DFT results

At the ωB97M-V//ωB97X-D3(BJ) level, gaseous NbCl4(NHMe) (name: tetrachloro(methylamido)niobium) shows an anion relaxation energy (E_relaxed − E_neutral geometry) of -0.38 eV.

At the ωB97M-V//ωB97X-D3(BJ) level, gaseous Ta(OEt) (name: ethoxotantalum) shows an anion relaxation energy (E_relaxed − E_neutral geometry) of -0.24 eV.

At the ωB97M-V//ωB97X-D3(BJ) level, gaseous Hf(SH) (name: (sulfanyl)hafnium) (remark: the neutral has a lower form) shows a ΔE for anion relaxation from the neutral geometry to a rearranged structure of -2.27 eV.

At the ωB97M-V//ωB97X-D3(BJ) level, gaseous ScF (name: scandium monofluoride) (remark: spin-contaminated) shows an anion relaxation energy (E_relaxed − E_neutral geometry) of -0.08 eV.